MgZnO2, (001) slab, ~9 Å thick ({100} of the parent cubic lattice), outermost Zn replaced by Sn
functional: PBEsol+D3(BJ)
ionization energy: 4.62 eV

rhombohedral Sr2LaRuO6 [#148], point defect V_O^0, 30-atom simulation cell, with respect to the elemental phases
functional: DFT (r2SCAN)
remark: not the ground state; doubtful: it includes the strain energy of another functional's geometry
E_f: 3.88 eV

trigonal HfTe2 [#164], nanosheet, 2-layer stack
functional: DFT (LDA)
work function φ: 5.04 eV

rhombohedral SnPbSi2S6 [#146]
functional: WC
CBM effective mass: 0.71 m0

monoclinic HfGe2Si3N8 [#6]
functional: PET-OMat-S (machine-learned potential)
cell volume per atom: 12.4 Å³/atom

cubic Ag3Ir [#221]
functional: DFT-PBEsol
ρ_calc: 13.52 g/cm3
mean nearest-neighbour distance: 2.819 angstrom
cell length a: 3.987 angstrom
average distance between Ir and its 12 nearest neighbours: 2.819 angstrom
average distance between Ag and its 12 nearest neighbours: 2.819 angstrom

rutile ZnF2 [P42/mnm]
functional: DFT-PBEsol
⟨ε∞⟩: 2.572
isotropically averaged refractive index n(λ → ∞): 1.604
birefringence n∥ − n⊥ relative to the optic axis: 0.032
measured: refractive index = 1.497 (rutile, single crystal)

trigonal Cd2AsI [#156], nanosheet, layer count 1
functional: PBE+D3(BJ)
ionization energy: 4.18 eV